GGA-PBE predicts that CsAlS$_2$ (space group #227) has an electron effective mass m* of 0.30 m_e.

PBE+D4 predicts that an ultrathin sheet of In$_2$TeSe (space group #160) (1 layer thick) has an electron effective mass m* of 0.17 m_e.

AM05 gives RbCdBr$_3$ (space group #221) an electron effective mass m* of 0.13 m_e.

vdW-DF-cx gives Na$_4$Se$_5$S (space group #8) (remark: doubtful) an electron effective mass m* of 0.37 m_e.

GGA-PBEsol gives Na$_3$InCo$_2$O$_6$ (space group #12) an electron effective mass m* of 1.97 m_e.

PBE+D3(BJ) gives BiSbTe2Se (space group R3m) (remark: doubtful: the gap is so narrow that the bands may be inverted) an electron effective mass m* of 0.12 m_e.

PBE+D3(BJ) predicts that an ultrathin sheet of CdI2-type SnSe$_2$ (2L) has an electron effective mass m* of 0.31 m_e.

GGA-PBE gives KAlGeO$_4$ (space group #173) an electron effective mass m* of 0.46 m_e.